DFT results

wurtzite aluminum nitride, Hᵢ-Hf_Al, charge +1, spin 1/2, about Cs symmetry, nucleus: N with 3 Al at 1.90 to 1.92 Å and 1 Hf at 2.06 Å, 2.19 Å from the atom with the most spin by DD-PBE0 on HSE06 geometries (remark: this charge is never the stable one) → isotropic ¹⁴N hyperfine coupling a 6.58 MHz, axial ¹⁴N hyperfine coupling b (A∥ = a + 2b) 3.05 MHz, quadrupole coupling eQVzz/h of ¹⁴N -0.79 MHz, net spin on the atom (in its Voronoi cell) 0.052 electrons
wurtzite gallium nitride (P6₃mc, hexagonal), P_N-Cd_Ga, charge 0, spin 1/2, about Cs symmetry, nucleus: N with 4 Ga at 1.94 to 1.96 Å, 3.17 Å from the atom with the most spin, mean of 2 alike by r²SCAN on HSE06 geometries (remark: in a test radical the isotropic part was over 25% off the all-electron value) → isotropic ¹⁴N hyperfine coupling a 7.24 MHz, axial ¹⁴N hyperfine coupling b (A∥ = a + 2b) 2.69 MHz
Si2N2O (Cmc21), B on Si's site next to N on O's site, charge 0, spin 1, about C1 symmetry, nucleus: N with 1 B at 1.59 Å and 1 Si at 1.80 Å, part of the defect and with the most spin by PBEsol on HSE06 geometries → isotropic ¹⁴N hyperfine coupling a 17.3 MHz, axial ¹⁴N hyperfine coupling b (A∥ = a + 2b) -17.0 MHz, quadrupole coupling eQVzz/h of ¹⁴N -2.56 MHz, net spin on the atom (in its Voronoi cell) 1.383 electrons
beta-silicon nitride (P6₃/m, hexagonal), V_N-Hf_Si, charge 0, spin 1/2, on the N site with 3 Si at a mean 1.73 Å, about Cs symmetry, nucleus: N with 3 Si at 1.75 to 1.79 Å and 1 Hf at 2.74 Å, 2.74 Å from the atom with the most spin by DD-PBE0 on HSE06 geometries → isotropic ¹⁴N hyperfine coupling a 33.7 MHz, axial ¹⁴N hyperfine coupling b (A∥ = a + 2b) 3.06 MHz, quadrupole coupling eQVzz/h of ¹⁴N -1.89 MHz, net spin on the atom (in its Voronoi cell) 0.072 electrons
cubic boron nitride, V_N-Si_B, charge +1, spin 1/2, about Cs symmetry, nucleus: N with 4 B at 1.55 to 1.57 Å, 1.55 Å from the atom with the most spin, mean of 2 alike by DD-PBE0 on HSE06 geometries → isotropic ¹⁴N hyperfine coupling a 7.15 MHz, axial ¹⁴N hyperfine coupling b (A∥ = a + 2b) 1.40 MHz, quadrupole coupling eQVzz/h of ¹⁴N 0.39 MHz, net spin on the atom (in its Voronoi cell) 0.021 electrons
rutile SnO2 (P42/mnm), N on O's site next to Zn on Sn's site, charge 0, spin 1/2, about C1 symmetry, nucleus: N with 1 O at 1.34 Å and 2 Sn at 2.16 to 2.17 Å, part of the defect and with the most spin by PBEsol on HSE06 geometries → isotropic ¹⁴N hyperfine coupling a 20.4 MHz, axial ¹⁴N hyperfine coupling b (A∥ = a + 2b) 31.2 MHz, net spin on the atom (in its Voronoi cell) 0.611 electrons
α-Al2O3 (R-3c), Mg on Al's site next to N on O's site, charge +1, spin 1/2, about C1 symmetry, nucleus: N with 1 O at 1.42 Å, 2 Al at 1.93 to 2.06 Å and 1 Mg at 2.15 Å, part of the defect and with the most spin by DD-PBE0 on HSE06 geometries → isotropic ¹⁴N hyperfine coupling a 34.2 MHz, axial ¹⁴N hyperfine coupling b (A∥ = a + 2b) 40.5 MHz, quadrupole coupling eQVzz/h of ¹⁴N -7.67 MHz, net spin on the atom (in its Voronoi cell) 0.760 electrons
monoclinic zirconia, N_O-Cl_O, charge -1, spin 1/2, on the O site with 4 Zr at a mean 2.21 Å and the O site with 3 Zr at a mean 2.09 Å, about C1 symmetry, nucleus: N with 4 Zr at 2.13 to 2.24 Å, part of the defect, 4.81 Å from the atom with the most spin by r²SCAN on HSE06 geometries (remark: in a test radical the isotropic part was over 25% off the all-electron value) → isotropic ¹⁴N hyperfine coupling a -0.06 MHz, axial ¹⁴N hyperfine coupling b (A∥ = a + 2b) -0.02 MHz